hybrid DFT (HSE06) predicts that Si substituting for Sb in barium hexafluoroantimonate (space group P-1) (remark: further charges may be stable) has a transition level above valence band (0/-1) of 2.65 eV and a transition level below conduction band (0/-1) of 4.74 eV. DFT (r2SCAN) gives the (001) facet of B2C2Er (space group P4/mbm) (terminated by Er over B2C2) a work function of 3.77 eV. DFT (r2SCAN) predicts that the (-221) surface of V7S8 (space group P-1) (ending in V2S2 (out of V7S8) over V7S8) has a work function of 4.36 eV. r2SCAN with HSE06 band edges predicts that Ge on Ca's site in CaGe2O5 (space group Pbam) (in the growth that favours it most) has a formation energy with Fermi level at valence band top (charge +2) of -4.43 eV, a formation energy with Fermi level at valence band top (charge +1) of -1.14 eV and a formation energy with Fermi level at valence band top (charge 0) of 1.52 eV. r2SCAN with HSE06 band edges predicts that interstitial H in chalcopyrite AgInS2 (space group I-42d) (in the growth that favours it most) has a formation energy with Fermi level in mid gap of 1.04 eV. r2SCAN with HSE06 band edges gives a Si-on-Mg antisite in ordered MgSiAs0.5P1.5 (space group C2) a zero phonon line (hole capture at charge +1) of 1.22 eV, a relaxation energy (hole capture at charge +1) of 0.40 eV, a mean phonon energy (hole capture at charge +1) of 34 meV, a lower bound on the Huang Rhys factor (hole capture at charge +1) of 11.6, a classical barrier to nonradiative capture (hole capture at charge +1) of 0.43 eV and an emission peak if radiative (hole capture at charge +1) of 0.83 eV. hybrid DFT (HSE06) gives the (101) facet of strontium indate (space group Pnma) (terminated by O (out of InO) over O, In (out of InO) and Sr, from the bulk band edges) an ionization potential of 7.52 eV. DFT (r2SCAN) gives the (11-20) facet of BiIn6 (space group R-3) (terminated by half a plane of Bi over In) a surface energy of 0.31 J/m².